- reaction Ru(tmm)(CO)* → Ru(tmm)* + CO* on Ru(10-11), tmm: trimethylenemethane: rev-vdW-DF2 (remark: this method missed its lab check) activation barrier relative to the adsorbed reactant 0.20 eV
- gas-phase dissociative electron attachment e⁻ + W(NtBu)2(NMe2)2 → W(NtBu)(NMe2)2 + NtBu⁻: r2SCAN-D4//ωB97X-D3(BJ) (remark: not checked against measurements) thermochemical threshold at 0 K 5.13 eV
- gas-phase reaction Ta((CH3)3CN)(N(CH3)2)3 → Ta(CH3C(CH3)N)(N(CH3)2)3 + CH3: RPBE//PBE0-D3(BJ) (remark: not checked against measurements) enthalpy of reaction at 298 K 233.4 kJ/mol
- amorphous SiO2 with 4.1 OH groups/nm², surface O atom (bonded to Si, and to C of the adsorbate; 2.2 Å below the adsorbate-free surface's top heavy atom) beside reacted benzaldehyde (inserted into a surface Si-O bond), coverage 0.69 per nm²: r2SCAN on r2SCAN+rVV10 geometries (remark: one small patch, and a learned potential made the glass; the surface is metastable, as it has a lower form; other products may be lower) Bader atomic charge q(O) in the electronic ground state -1.39 e, Q_Bader of O (final state, incl. core-hole charge) -0.79 e
- aqueous-phase F⁻ attack that cleaves the Si–N bond of the SiN_x model cluster Si(OH)3-NH2, 4 further explicit waters, etchant at 1 mol/L, associative path: ωB97M-V/C-PCM//B3LYP-D4 (remark: this method missed its lab check) free energy of the pre-reaction complex with respect to the isolated reactants at 25 °C 6.0 kJ/mol, relative Gibbs energy of TS1 (Si-F formation, 25 °C, separated reactants taken as zero) 40.9 kJ/mol, relative free energy ΔG of the adduct IM1 at 25 °C (separated reactants taken as zero) 24.7 kJ/mol, ΔG of TS2 vs. separated reactants (H transfer, 25 °C) 34.9 kJ/mol, free energy of intermediate 2 (an adduct) with respect to the isolated reactants at 25 °C 16.6 kJ/mol, Gibbs free energy of TS3 (H transfer) relative to the separated reactants at 25 °C 19.3 kJ/mol
- monoclinic hafnium oxide [P21/c], Ti interstitial (Ti_i), charge +3, spin 1/2, about C1 symmetry, nucleus: Hf with 7 O at 2.00 to 2.29 Å, 3.17 Å from the atom with the most spin: DD-PBE0 on HSE06 geometries Voronoi atomic spin population ρ 0.005 electrons
- a-InGaZnO4 (cooling rate 3 K/ps), O atom (bonded to 1 In, 1 Ga and 1 Zn; 2.98 Å from the defect) at an O vacancy holding one H (charge -1; as H on metal; the missing O was bonded to 2 In and 1 Zn; nearest metals Zn at 1.4 Å, Ga at 1.5 Å, In at 2.4 Å, Zn at 2.9 Å and Zn at 3.5 Å): HSE06 on r2SCAN geometries (remark: such values missed their lab check; a learned potential made the glass; metals trap two of the electrons, and in HSE06 such forms are almost never as stable as charge +1) ¹⁷O quadrupole coupling constant (C_Q) 4.29 MHz
- Ru2Lu3Ge3 [Cmcm], r2SCAN structure, axes a < b < c: r2SCAN + SOC + Boltzmann transport with a constant mean free path (remark: the same calculation in r2SCAN missed its lab check; so anisotropic that a polycrystal's value can lie far from the mean) Hall carrier concentration nH at 295 K (from the magnitude of the mean RH) 0.926 ×10²² cm⁻³, Hall mobility per nanometre of carrier mean free path (T = 295 K) 1.99 cm² V⁻¹ s⁻¹
- amorphous InGaZnO_x (In/Ga/Zn molar ratio 2/2/1), O atom (bonded to 2 In and 1 Zn; 3.60 Å from the defect) at interstitial H (charge -1; as H on metal; nearest metals In at 1.9 Å, In at 2.0 Å, In at 2.8 Å, In at 3.1 Å and In at 3.4 Å): DFT (r2SCAN) (remark: not checked against measurements; a learned potential made the glass; usually not the lowest form at this charge; without the cell's charged background, about 0.2 eV higher per unit of positive charge; with the core hole its sign may differ) initial-state O 1s binding energy relative to the average for oxygen in the defect-free film -0.22 eV, O 1s binding energy shift without final-state effects, relative to the same atom in the absence of the defect 0.12 eV
- an O vacancy near the interface of Al2O3 on Al0.25Ga0.75N(0001), 0.8 Å into the amorphous Al2O3 from interface 1, the Ga face, (0001), of Al0.25Ga0.75N against Al2O3, total charge +2, reaction: H in the O vacancy + H on a nearby anion → the vacancy + H2: r2SCAN + transition-state theory with a kT/h prefactor (remark: one path at one site in one model; not checked against measurements) common logarithm of the forward rate coefficient in s⁻¹, with zero-point correction, at 125 °C 0.6, common logarithm of the forward rate coefficient in s⁻¹, with zero-point correction, at 400 °C 5.9
- 2-atom Ni cluster on Si(100)-(2×1):H with one H on each dimer atom, lowest form found, including any reaction with the surface: r2SCAN+rVV10 (remark: this method missed its lab check; an atom lies within the surface; it reacts with the surface, and a lower structure may well be missing) average adatom–adatom binding energy per atom of the cluster, isolated-adatom reference (positive = attractive) 0.02 eV, energy per atom relative to the bulk metal 0.65 eV, cohesive energy per atom of the adsorbed cluster, including its bonding to the surface, vs. free atoms (positive = bound) 4.20 eV
- the reaction Ir(CO)2* → Ir(CO)* + CO* on Al/Ir-terminated IrAl(110): r2SCAN+rVV10//rev-vdW-DF2 (remark: this method puts whole depositions too far uphill) reaction energy for separately adsorbed reactants and products 0.00 eV
- monoclinic arsenic telluride, C on the As site (CAs), on the 4i site with 3 Te neighbours at a mean 2.67 Å: r2SCAN+rVV10 (remark: a lower state may be missing) number of unpaired electrons per defect of charge +1 0.0, number of unpaired electrons per defect of charge 0 1, number of unpaired electrons per defect of charge -1 0.0, local magnetic moment on the C atom in charge state 0, within its PAW sphere 0.30 μB
- S/NiAl(110) with 8.7 S atoms nm⁻² adsorbed on the originally clean surface, 0.92 nm² cell: RPBE//r2SCAN+rVV10 (remark: a rebuilt layer, which a real surface needn't reach; r2SCAN+rVV10 missed its lab check on level shifts) work function 5.31 eV, ΔΦ relative to the unmodified surface 0.69 eV
- surface reaction Al(C2H5)(CH3O)_ads → Al(CH3O)_ads + C2H5_ads on Al3Ta(110), Al termination: harmonic transition-state theory on rev-vdW-DF2 (remark: this method missed its lab check on barriers) decadic logarithm of the forward rate coefficient in s⁻¹ at 200 °C 2.0, decadic logarithm of the forward rate coefficient in s⁻¹ at 300 °C 3.8, decadic logarithm of the forward rate coefficient in s⁻¹ at 400 °C 5.0, common logarithm of the rate constant of the back reaction in s⁻¹ per site, at 300 °C and unit coverages 11.2
- gas-phase dissociative ionization e⁻ + AlCl2(Me-amd) → AlCl(Me-amd) + Cl⁺ + 2 e⁻, Me-amd: N,N'-dimethylacetamidinato: B2GP-PLYP-D3(BJ)//ωB97X-D3(BJ) (remark: not checked against measurements) thermochemical threshold at 0 K 18.21 eV
- Si/C co-substituted wurtzite Al0.67Sc0.33N (4.17% of cation sites Si, 4.17% of anion sites C), stress-free, one quasi-random Al30Sc16Si2C2N46 cell: hybrid DFT (HSE06) (remark: this method missed its lab check) theoretical E_gap (counting any defect levels) 3.36 eV
- gas-phase reaction HfCp2Cl2 + HOSiH2OSiH2OH → Hf(OSiH2OSiH2OH)CpCl2 + CpH, path: direct proton transfer from the second OH; second reactant: a molecular model of a pair of neighbouring silanols; surface modeled: silica: ωB97M-V//ωB97X-D3(BJ) Eckart tunneling coefficient of the highest-lying transition state at 100 °C 2.3, Eckart tunneling coefficient of the highest-lying transition state at 200 °C 1.7, Eckart tunneling coefficient of the highest-lying transition state at 300 °C 1.4, Eckart tunneling coefficient of the highest-lying transition state at 400 °C 1.3
- the gas-phase reaction Ge(tBu)Cl3 → GeHCl3 + Me2C=CH2: transition-state theory on PBE0-D3(BJ) (remark: not checked against measurements) log10(k∞/s⁻¹) at 200 °C -25.6, log10(k∞/s⁻¹) at 300 °C -18.7, log10(k∞/s⁻¹) at 400 °C -13.9
- bare Mo(110) surface, ordered monolayer of the phosphonic acid C6H6F9O3P (R-PO(OH)2 → RPO3H* + ½ H2, R = 1H,1H,2H,2H-perfluorohexyl), 3.58 molecules per nm², 1 per cell: rev-vdW-DF2 (remark: this kind of calculation missed its lab check; such changes were mostly too negative) work function change upon coating -0.17 eV
- diamond-cubic germanium [Fd-3m], Al-As pair (AlGe–AsGe), at the measured lattice, charge 0, atom: Ge with 1 Al at 2.44 Å and 3 Ge at 2.44 to 2.45 Å, 2.4 Å from the defect: HSE06 ΔSCF on r2SCAN geometries (remark: such values missed their lab check; one k-point can split like atoms by about 0.3 eV) ΔEB(Ge 2p) relative to the perfect crystal -0.39 eV
- anatase cell of 16 TiO2 units with lanthanum replacing 1 of the titanium atoms and 1 H in the interstices, lowest arrangement found, stress-free, space group Pm, the ideal anatase cell's axes a ≤ b, single domain at 0 K and fixed strain: DFT-PBEsol (remark: the same calculation in r2SCAN+rVV10 missed its lab check) dielectric constant along b between fields of ±1 MV/cm 53.8, b-axis polarisation at 1 MV/cm relative to zero field 4.67 μC cm⁻², dielectric energy density at an applied field of 1 MV/cm in the b direction 2.31 J/cm³
- gas-phase dissociative electron attachment e⁻ + SbH2(iPr) → SbH(iPr)⁻ + H: CCSD(T)//ωB97X-D3(BJ) (remark: not checked against measurements) thermochemical threshold at 0 K 1.57 eV
- wurtzite Ga0.75Sc0.25N with compensating vacancies on 2.08% of the cation sites and compensating vacancies on 2.08% of the N sites, stress-free, one quasi-random Ga35Sc12N47 cell, uniform polarization reversal through the layered hexagonal structure: DFT (LDA) (remark: the same calculation in r2SCAN+rVV10 missed its lab check; real films switch at far lower fields) intrinsic coercive field from the maximum slope of the switching path, forward 25.7 MV/cm, homogeneous-switching coercive field from the path's steepest slope, backward 23.3 MV/cm
- fcc Cu(100) with an O coverage of 3.9 atoms/nm², randomly deposited and annealed, mean of 2 samples, 102 Å² surface cell: DFT (r2SCAN) (remark: not checked against measurements; the samples are probably one ordered structure) k∥-conserving fraction of electron reflection 0.29, fraction of electrons undergoing interband reflection 0.00
- zinc-blende GaP [F-43m], vacancy of Ga next to a vacancy of P, charge +1, spin 1/2, about Cs symmetry, nucleus: P with 3 Ga at 2.35 Å, with the most spin: r2SCAN on HSE06 geometries Voronoi atomic spin population ρ 0.541 electrons
- clean W(110) surface, H2 adsorbed on a full inhibitor layer of acetylacetone (enol) (bound by Hacac → C5H7O2* + ½ H2; 2.7 per nm²), 1.48 nm² cell: transition-state theory on rev-vdW-DF2//r2SCAN+rVV10 (remark: r2SCAN+rVV10 missed its lab check on layers' densities and losses) lg(k_des/s⁻¹), molecular desorption, T = 150 °C 12.8, lg(k_des/s⁻¹), molecular desorption, T = 250 °C 12.7, lg(k_des/s⁻¹), molecular desorption, T = 350 °C 12.6, lg(k_des/s⁻¹), molecular desorption, T = 450 °C 12.6
- all-amorphous SiO2-on-InGaZnO4 stack, added N atom (bonded to 1 O at 1.13 Å; 0.4 Å into the amorphous SiO2 from the interface) at an O vacancy with added N (charge +4; spin moment 1 μB; 0.4 Å into the amorphous SiO2 from the interface) in a stack: hybrid DFT (HSE06) (remark: one small model of the interface; includes a wider rearrangement of the stack; atoms move off their sites; the passivant doesn't stay bonded at the defect) ground-state intrinsic atomic orbital (IAO) charge on the nitrogen atom 0.15 e
- reactant-side complex in the gas-phase protolytic ligand exchange ScCl3 + (CH3)2NNH2 → Sc(CH3N(CH3)NH)Cl2 + HCl, singlet: ωB97X-D3(BJ) r_H–Cl (bond formed during the reaction) 2.79 Å, H-Cl MBO (bond formed on reaction) 0.02
- the gas-phase reaction Al(C2H5)2Cp → Al(C2H5)Cp + C2H5: r2SCAN+rVV10//PBE0-D3(BJ) (remark: not checked against measurements) enthalpy of reaction at 298 K 270.6 kJ/mol
- ZrO2:Sc (6.25 cat%) in the monoclinic P21/c phase with compensating V_O on 1.56% of sites, clamped to the polar phase's (111) plane at +3% biaxial strain, in its own lowest orientation, one quasi-random Zr30Sc2O63 cell: r2SCAN+rVV10 mass density ρ 5.783 g/cm3, effective polar phonon frequency 335 cm^-1
- gaseous BCl3(py)⁻, doublet, anion of: trichloro(pyridine)boron: ωB97X-D3(BJ) shortest central atom–ligand distance d(B–Cl) 1.860 Å, longest center-to-ligand B–Cl distance 1.885 Å, B–N distance 1.518 Å, smallest ∠(Cl–B–Cl) 108 degrees, largest chlorine–boron–chlorine bond angle 109 degrees, smallest Cl–B–N valence angle 110 degrees